Simulation summary

According to DFT-r2SCAN, Zn diffusion along the coincidence interface of Cu(111) with β-Si3N4(0001) (matched at 9:1 surface cells, rotated by 0°, Si3N4 strained by -0.3% and -0.3%) (remark: this method missed its lab check; an idealized interface) has an energy difference between substitutional Zn and the most stable state of Zn there of 0.00 eV, a substitutional zinc–copper vacancy pair energy relative to the most stable zinc state there of 0.71 eV and an E(Zn interstitial or interstitialcy) − E(most stable Zn state there) of 0.58 eV.

At the DFT-r2SCAN level, Zn diffusion along the (11-24)[1-100] symmetric tilt grain boundary in hcp Ru (remark: this method missed its lab check) shows an energy difference between substitutional Zn and the most stable state of Zn there of 0.00 eV, a substitutional zinc–ruthenium vacancy pair energy relative to the most stable zinc state there of 1.48 eV and an E(Zn interstitial or interstitialcy) − E(most stable Zn state there) of 0.77 eV.

According to DFT-r2SCAN, Zn diffusion along the Σ11 (113)[1-10] symmetric tilt grain boundary in fcc Ir (remark: this method missed its lab check) has an energy difference between substitutional Zn and the most stable state of Zn there of 0.00 eV and a substitutional zinc–iridium vacancy pair energy relative to the most stable zinc state there of 1.24 eV.